Calculated properties

With DFT (PBEsol), we obtain for Ga6Se7 [P21/m] (+1.5% biaxial strain in the (001) plane) (remark: doubtful) a minimum distance from Se to its nearest neighbors of 2.471 Å.